Mg₂Hg₅S₅Se₂ (Cm, monoclinic); HSE06; absorption edge at α = 10 μm⁻¹ 2.275 eV; reflectance R at λ = 589 nm 22.21 %; refractive index at 589 nm 2.713; extinction coefficient k at 589 nm 0.405; refractive index at 193 nm 2.289; extinction coefficient k at 193 nm 1.069
Nb2MnFeIr2Al2 (P-4m2), +1.5% biaxial strain in the (001) plane; PBEsol; electronic density of states near the Fermi level (within about 0.2 eV) 0.297 states/eV per atom; electron spin polarization in an energy window around E_F 64.57 %; largest on-site spin moment 1.258 μB; elastic strain energy 6.120 meV per atom; mean in-plane stress (negative in compression) 4.781 GPa